Computed values

a 6-atom Mg cluster on Ir(111), lowest heaped or upright form by r2SCAN+rVV10 => shortest Mg-Mg bond length in the cluster 2.95 Å, shortest distance to a surface Ir atom 2.59 Å, net Bader charge of the cluster 5.49 e, net Hirshfeld spin moment of the cluster 0.0 μB, binding energy of the cluster to the surface, relative to the free cluster in the same frozen geometry (positive if bound) 13.22 eV
aminated m-HfO$_{2}$(001) (3.8 μ-NH$_{2}$ nm⁻², 3.8 μ-OH nm⁻²), surface O atom (bonded to 2 Hf; accepting an H bond from N; 0.9 Å below the adsorbate-free surface's top heavy atom) beside reacted Sn(NMe2)4 (turned into C8H25N4Sn (with H from the slab, on Hf and N)), 0.95 nm⁻² coverage by r2SCAN on r2SCAN+rVV10 geometries (remark: the surface is metastable, as it has a lower form; other products may be lower) => Bader effective charge of oxygen in the ground state -1.29 e, final-state Bader charge of O, including the core-hole charge -0.78 e